HSE03 gives YPd4Zn8 [C2/m] a density of states within about 0.4 eV of the Fermi energy of 0.384 states/eV per atom. DFT (PBEsol) gives substitutional Ni on the Hg site (Ni(Hg)) in beta-mercury sulfide (1 out of 16) a theoretical E_LUMO − E_HOMO of 0.000 eV. DFT (PBEsol) gives SnSi7GeC [Cm] a H_V (empirical estimate) of 8.159 GPa, a v_L (polycrystal) of 6.879 km s⁻¹, a polycrystalline transverse sound velocity of 3.937 km s⁻¹ and an elastic Debye temperature θ_D of 487.6 K. SCAN predicts that the (0 1 0) surface of Mg6SSe5 [C2/m] (17.2 Å thick film) has a CBM depth below vacuum of 3.48 eV. DFT (PBEsol) predicts that substitutional Ge on the Pb site (Ge(Pb)) (site 5 of 6) in Pb6S2Se3Te [Pm] (1 out of 12) has a substitution energy of 0.79 eV. hybrid DFT (HSE06) predicts that a neutral Ga vacancy defect (Vac(Ga)) (site 2 of 6) in Ga6PSb5 [Pm] (24-atom simulation cell, with respect to the elemental phases) (remark: doubtful: it includes the strain energy of another functional's geometry) has an E_form of 3.27 eV. DFT (r2SCAN) predicts that Ba2Ir2AlIn7 [P2/m] has a density of states within about 0.4 eV of the Fermi energy of 0.316 states/eV per atom and a mixing energy relative to BaIrIn4 and BaIrAl4 in the Pmma structure of -34.32 meV/atom. SevenNet-0 (machine-learned potential) gives the (1 1 0) surface of HfPdZn2 [F-43m] (8.9 Å thick film) a surface energy σ of 1.10 J/m2. r2SCAN+rVV10 gives substitutional Pb on the In site (Pb(In)) (site 2 of 2) in KInCl3 [R-3] (25% Pb doping) a total magnetic moment per cell of 1 μ_B and a highest spin magnetic moment among all atomic sites of 0.325 μ_B. DFT (r2SCAN) predicts that Ru substituting for Mg in MgC2 [P42/mnm] (12.5% Ru) has a theoretical maximum gap around the Fermi energy of 1.785 eV and a theoretical E_LUMO − E_HOMO of 1.785 eV. hybrid DFT (HSE06) predicts that a neutral Pd vacancy defect (Vac(Pd)) (next to 5 Ga, 2 Ge and 6 Pd) in Pd4Ga3Ge [R3] (32-atom simulation cell, with respect to the elemental phases) (remark: doubtful: it includes the strain energy of another functional's geometry) has an E_form of 1.87 eV. TASK gives a (100) slab of IrCu (~11 Å thick ({111} of the parent cubic lattice)) a WF of 4.82 eV. DFT (r2SCAN) gives substitutional Bi on the Sn site (Bi(Sn)) (6-fold site) in YV6Sn6 [P6/mmm] (1 out of 18) a substitution energy of 0.75 eV. MS-B86bl predicts that substitutional Pb on the vanadium site (Pb(V)) in rutile vanadium dioxide [P4_2/mnm] (1 out of 8) (remark: doubtful: it includes the strain energy of another functional's geometry) has a substitution energy of 5.50 eV. DFT (PBEsol) gives substitutional Ge on the N site (Ge(N)) in beta-strontium cyanamide (1 out of 16) a total magnetic moment per cell of 1 μ_B and a highest spin magnetic moment among all atomic sites of 0.098 μ_B. DFT (PBEsol) predicts that Ti4C3Bi [R-3m] (remark: without LO-TO splitting) has a maximum zone-center phonon frequency (no LO-TO splitting) of 642 1/cm. rev-vdW-DF2 gives K2PbSnAs2 [P3m1] a CBM effective mass of 0.20 m0. LAK predicts that Rh3Pt13 [Amm2] has a density of states within about 0.4 eV of the Fermi energy of 1.529 states/eV per atom. hybrid DFT (HSE06) predicts that a (110) slab of Cr3Pd2 (slab thickness of about 8 Å) has a WF of 4.87 eV. DFT (LDA) predicts that substitutional Pb on the In site (Pb(In)) in NaInSe2 [R-3m] (1 out of 7) (remark: doubtful: it includes the strain energy of another functional's geometry) has a substitution energy of 1.01 eV. Experimentally, SiO2 (amorphous, fused silica) has a band gap of 9.0 eV (298 K). optB88-vdW predicts that SiO2 (silica) [P6_322] has a theoretical maximum gap around the Fermi energy of 5.370 eV and a theoretical E_LUMO − E_HOMO of 5.370 eV. MACE-MPA-0 (machine-learned potential) predicts that a neutral I-on-Br antisite (I(Br)) in a sheet of Bi2O2BrI (24-atom simulation cell, with respect to the elemental phases) has an E_form of 0.45 eV. DFT (r2SCAN) gives substitutional S on the O site (S(O)) in LiLa2FeO6 [R-3] (1 out of 24) (remark: not the ground state) a substitution energy of 3.81 eV. DFT (PBEsol) gives Cr2CoGe [F-43m] (remark: doubtful) a net magnetization of 0.26 μB/atom.